| crystal | theory | remark | E$_a$ from the adsorbed reactant [eV] |
|---|---|---|---|
| CH$_2$C(CH$_2$)NH$_2$* → CH$_2$C(CH$_2$)NH* + H* on the Al-terminated NiAl(100) surface | rev-vdW-DF2 | this method missed its lab check | 0.86 |